Simulation summary

DFT-r2SCAN gives gadolinium indium germanide (Gd$_{2}$InGe$_{2}$) [P4/mbm] a maximum spin moment within an atomic sphere of 7.12 μ_B and an energy by which the best altermagnetic configuration is favored over the best non-altermagnetic one of -24 meV per magnetic atom.

DFT-r2SCAN gives Sr$_{2}$Ir$_{3}$PtGa$_{4}$ intermetallic [P$\bar{4}$m2] an average Bader volume of Sr of 17.2 Å^3, an average Bader volume of Ir of 25.5 Å^3, an average Bader volume of Pt of 22.9 Å^3 and an average Bader volume of Ga of 14.2 Å^3.